DFT results

At the r2SCAN level, In2GaPAs2 (P3m1) (+1% uniaxial strain along [0001]) shows an atomic volume of 25.8 Å^3/atom.

At the PET-MAD-S 1.6+D3(BJ) (machine-learned potential) level, In2GaAl3N6 (P31c) shows an atomic volume of 12.1 Å^3/atom.

According to MACE-MPA-0 (machine-learned potential), AlC$_{3}$V$_{4}$ MAX phase (P6$_{3}$/mmc) has an atomic volume of 10.4 Å^3/atom.

At the r2SCAN+D3(BJ) level, NaGaS2 (P-6m2) shows an atomic volume of 24.3 Å^3/atom.

According to PBEsol, ordered Sn$_{0.125}$Si$_{0.875}$ (R3) has an atomic volume of 19.2 Å^3/atom.

According to PET-OMAD-S (machine-learned potential), ordered PtSn$_{0.5}$Si$_{0.5}$ (Pmn2$_{1}$) has an atomic volume of 16.9 Å^3/atom.

At the PET-OMat-S (machine-learned potential) level, Mg$_{2}$S$_{5}$SeZn$_{4}$ (P3m1) shows an atomic volume of 21.7 Å^3/atom.

According to PBEsol, LiNaNb$_{2}$O$_{6}$ (R3) (+2% strain applied along the [0001] axis) has an atomic volume of 11.5 Å^3/atom.

At the SevenNet-0 (machine-learned potential) level, B$_{4}$CoFe$_{3}$ (Pm) shows an atomic volume of 7.9 Å^3/atom.

At the PBE level, ordered Sc$_{0.5}$Al$_{0.5}$N (C2) shows an atomic volume of 10.1 Å^3/atom.

At the MACE-MPA-0 (machine-learned potential) level, InKLaO$_{6}$Ta (P4mm) shows an atomic volume of 14.1 Å^3/atom.

According to LDA, Ag$_{4}$GeS$_{2}$Se$_{2}$ (P$\bar{4}$2$_{1}$m) has an atomic volume of 20.7 Å^3/atom.

According to PBEsol, TiTaNb2N4 (P2/m) (at 2.5 GPa) has an atomic volume of 10.2 Å^3/atom.

According to PBE+D3(BJ), CuF$_{2}$Na (P4/mmm) has an atomic volume of 11.9 Å^3/atom.

At the PBE+D3(BJ) level, NbS$_{4}$W (Cm) (-1.2% equibiaxial strain in (100)) shows an atomic volume of 17.4 Å^3/atom.

At the rev-vdW-DF2 level, BiFeO$_{2}$S (Pmm2) shows an atomic volume of 15.2 Å^3/atom.